Formula	Symmetry	System	Functional	Remark	Result	expt.
AlCr	P4/nmm	-	HSE06	-	computed band gap Eg 0.00 eV	-
Ni8VNb	Pmmm	-	SevenNet-l3i5 (machine-learned potential)	-	ΔEf -0.12 eV per atom	-
AlAu7	Fm-3m	-	PBEsol+D3(BJ)-ATM	-	compression modulus 186 GPa	-
C18H12N4	P-1	at 1 GPa	DD-r2SCANH	-	computed band gap Eg 2.79 eV	-
Re3Fe3Ga2	Pmmm	-	r2SCAN	-	net spin moment 0.97 μB per atom	-
Zn6CuIr	Pmm2	-	MACE-MPA-0 (machine-learned potential)	without LO-TO splitting	ω_max(Γ) 197 cm-1	-
NiY2O4	I4/mmm	-	r2SCAN+rVV10	-	maximum spin magnetic moment on a single atom 1.516 Bohr magnetons	-
PtCo8	I4/mmm	-	r2SCAN	-	net spin moment 1.72 μB per atom	-
B20 manganese monosilicide	P213	+1% uniaxial strain along [001]	r2SCAN	-	net spin moment 1.03 μB per atom	unstrained MnSi (B20, P213): saturation moment per atom 0.2 μB (spontaneous moment per Mn; helimagnetic in zero field)
PbCuDy	F-43m	-	BEEF-vdW	-	density of electronic states g(E) within roughly 0.4 eV on either side of the Fermi level 1.733 states/eV per atom; spin polarisation in the vicinity of the Fermi level -81.33 %; maximum spin magnetic moment on a single atom 4.574 Bohr magnetons	-
GeZrF6	Cmme	-	SevenNet-0+D3(BJ) (machine-learned potential)	-	ΔEf -3.01 eV per atom	-
NiY5Se4	I4/m	-	r2SCAN+rVV10	-	density of electronic states g(E) within roughly 0.2 eV on either side of the Fermi level 0.650 states/eV per atom	-